DFT results

initially bare Si(111), with adatoms and rest atoms (2×2), then modified (added H: 15.6 per nm²), recoil ejection of SiH3 from the surface, kick along the outward normal to the group SiH3 as a whole, which has 1 Si-Si bond to the surface and whose Si lies 0.73 Å below the highest atom, 1.54 nm² cell at 0 K; r2SCAN (remark: on a coarse k-mesh that may miss the band edges); calculated E_g (slab, before recoil): 1.59 eV
originally bare wurtzite ZnO(10-10) on which O has been replaced by 2 Cl at 1.5 per nm², recoil ejection of ZnCl from the surface, outward normal kick, whole ZnCl moiety with shared ligands, anchored by 2 Zn-O, 1 Zn-Cl and 2 Cl-Zn bonds, Zn 2.85 Å below the highest atom, 1.34 nm² cell, 0 K; r2SCAN (remark: on a coarse k-mesh that may miss the band edges); calculated E_g (slab, before recoil): 1.31 eV